According to RPBE, a substitutional chromium impurity at the nickel site (Cr_Ni) in nickel monosilicide (space group Pnma) (remark: not checked against measurements; it's magnetic in only some functionals) has a formation energy relative to the most stable Cr site in the extreme Ni-rich limit, where a native defect has zero formation energy of 0.46 eV, a formation energy relative to the most stable Cr site in the extreme Si-rich limit, where a native defect has zero formation energy of 0.00 eV and a ΔE_f relative to the most stable Cr site (midpoint chemical potentials) of 0.00 eV.
At the DFT-r2SCAN level, a substitutional chromium impurity at the aluminum site (Cr_Al) in copper dialuminide (space group I4/mcm) (remark: not checked against measurements) shows a formation energy relative to the most stable Cr site in the extreme Cu-rich limit, where a native defect has zero formation energy of 0.00 eV, a formation energy relative to the most stable Cr site in the extreme Al-rich limit, where a native defect has zero formation energy of 0.34 eV and a ΔE_f relative to the most stable Cr site (midpoint chemical potentials) of 0.00 eV.
According to RPBE, a substitutional chromium impurity at the silicon site (Cr_Si) in titanium disilicide (space group Fddd) (with a the shortest axis and c the longest) (remark: not checked against measurements; it's magnetic in only some functionals) has a formation energy relative to the most stable Cr site in the extreme Ti-rich limit, where a native defect has zero formation energy of 0.00 eV, a formation energy relative to the most stable Cr site in the extreme Si-rich limit, where a native defect has zero formation energy of 5.05 eV and a ΔE_f relative to the most stable Cr site (midpoint chemical potentials) of 2.52 eV.
At the DFT-r2SCAN level, a substitutional chromium impurity at the ruthenium site (Cr_Ru) in ruthenium monoaluminide (space group Pm-3m) (remark: not checked against measurements) shows a formation energy relative to the most stable Cr site in the extreme Ru-rich limit, where a native defect has zero formation energy of 1.21 eV, a formation energy relative to the most stable Cr site in the extreme Al-rich limit, where a native defect has zero formation energy of 0.00 eV and a ΔE_f relative to the most stable Cr site (midpoint chemical potentials) of 0.27 eV.
At the DFT-PBEsol level, Cr on Al's site in NiAl (space group Pm-3m) (remark: not checked against measurements) shows a formation energy relative to the most stable Cr site in the extreme Ni-rich limit, where a native defect has zero formation energy of 0.00 eV, a formation energy relative to the most stable Cr site in the extreme Al-rich limit, where a native defect has zero formation energy of 0.86 eV and a ΔE_f relative to the most stable Cr site (midpoint chemical potentials) of 0.00 eV.